DFT results

rev-vdW-DF2 run on the reaction H2O* + O* → 2 OH* on Si-terminated tetragonal MoSi2(112) precovered with 14.5 O per nm², 1.24 nm² cell (remark: the layer has a lower arrangement that the search missed; the surface itself rearranges; the layer rearranges into a lower form than its reference; may include a further rebuilding of the surface) finished: O-H separation at the saddle point for the dissociating bond = 1.23 Å, H-O separation at the saddle point for the nascent bond = 1.24 Å, imaginary frequency of the transition state (magnitude, rigid slab) = 693 cm⁻¹, total net Bader charge of the adsorbed species in the TS geometry = -1.52 e, zero-point vibrational energy correction to the forward reaction barrier = -0.11 eV
transition-state theory on HSE06-D3(BJ)//r²SCAN+rVV10 run on amorphous HfO2 with 6.7 OH per nm², reaction MoCl5 → MoCl4* + Cl* at a full inhibitor layer of acetylacetone (enol) (bound by Hacac + OH* → C5H7O2* + H2O; 3.3 per nm²), less one molecule per cell,, 1.19 nm² cell, gas at 10 Pa (remark: not checked against measurements; from a constrained structure, not a true saddle; its electronic state is in doubt; one patch of a glass that a learned potential made; the top may be a constrained point on the way into the layer; with estimated vibrations) finished: log10 of the surface reaction rate constant relative to the adsorbed state, k in s⁻¹, T = 400 °C = 9.1
ωB97M-V//ωB97X-D3(BJ) run on the gas-phase dissociative electron attachment e⁻ + AlCl2(OCH2CF3) → AlCl2⁻ + OCH2CF3 (remark: not checked against measurements) finished: thermodynamic threshold (T = 0 K) = 2.66 eV
DFT (PBEsol) run on B2 RuAl in Pm-3m, In on Al's site (remark: not checked against measurements) finished: isotropic elastic dipole (positive for lattice expansion) = 9.0 eV
HSE06 + Boltzmann transport with a constant mean free path run on α-MgPd3 in I4/mmm, no. 139, r²SCAN geometry (remark: the same calculation in r2SCAN missed its lab check; the mean Hall coefficient's sign depends on the scattering that is assumed) finished: initial slope dρ_H/dB of the ordinary Hall resistivity for B ∥ a at 295 K (negative if electron-like) = 0.291 ×10⁻¹⁰ m³/C, low-field ordinary Hall coefficient RH at 295 K for B ∥ c = 0.376 ×10⁻¹⁰ m³/C, orientationally averaged weak-field ordinary Hall coefficient at 295 K = 0.319 ×10⁻¹⁰ m³/C
TASK on r²SCAN geometries run on SiGe (F-43m) at a substitutional Ga doping level of 7.3×10²⁰ cm⁻³ (Si-site dopant fraction x = 3.12%), ordered alloy, periodically repeated neutral dopants, lattice constants fixed at the undoped r2SCAN values, no SOC (remark: the same calculation in HSE06 missed its lab check) finished: optical mass m_opt of the pristine host in the rigid-band approximation (RBA) at equivalent hole doping = 0.293 mₑ, unscreened Drude plasma frequency of the pure host with equivalent rigid-band hole doping = 1.86 eV
transition-state theory on r²SCAN-D4//PBE0-D3(BJ) run on gas-phase reaction SnEt4 + HF → SnEt3F + C2H6 (remark: not checked against measurements; the barrier from the reactants' complex may be much higher) finished: log10 of the pseudo-first-order rate coefficient (s⁻¹) at 200 °C under 100 Pa of the co-reactant = -3.6, log10 of the pseudo-first-order rate coefficient (s⁻¹) at 300 °C under 100 Pa of the co-reactant = -2.4, log10 of the pseudo-first-order rate coefficient (s⁻¹) at 400 °C under 100 Pa of the co-reactant = -1.6
r2SCAN meta-GGA run on In-Ga-Zn oxide (amorphous, 2:1:1 metal atomic ratio), O atom (bonded to 1 In, 1 Ga and 2 Zn; 3.27 Å from the defect) at an O vacancy holding one H (charge +1; as H on metal; the missing O was bonded to 1 In, 1 Ga and 1 Zn; nearest metals Ga at 1.8 Å, In at 2.3 Å, Zn at 2.6 Å, Ga at 3.3 Å and Zn at 3.5 Å) (remark: such values missed their lab check; a learned potential made the glass) finished: C_Q (e²qQ/h) of ¹⁷O = 3.58 MHz, EFG asymmetry parameter η = 0.56